DFT results

hafnium nickel phosphide (HfNiP) [P6₃/mmc]
functional: HSE06 hybrid DFT
volume per atom: 14 Å3/atom